| Formula | System | Method | Remark | Result |
|---|---|---|---|---|
| S/Rh(110) (single adatom) | - | PBEsol | - | nearest-neighbor Rh distance at the lowest-energy site 2.28 Å; height above the topmost atom of the clean surface at the most stable adsorption site 0.97 Å; Bader charge at the lowest-energy site -0.37 e; adatom local spin magnetic moment, magnitude, by Hirshfeld analysis at the energetically most favorable site 0.00 μ_B |
| Ir(111) with no preadsorbed species | band of the Ir-Si stretch of Si bonded to three C and Ir (mixed with the skeletal bend at Si bonded to three C and Ir; one mode per cell) at the reacting site before the step Cl* + SiMe3* → SiMe3Cl (earlier: SiMe3Cl dissociates at its bond to Cl), computational cell 1.0 nm² in area | rev-vdW-DF2 | not checked against measurements | IIR per cell (E ⊥ surface) 13 km/mol |